formula  symmetry  method  remark  E_mix (ref. TiS2 and ZrS2, both Fd-3m) [meV per atom]
ordered Zr0.25Ti0.75S2  R-3m  WC  doubtful: the cell and its end members may not have kept one structure  7.788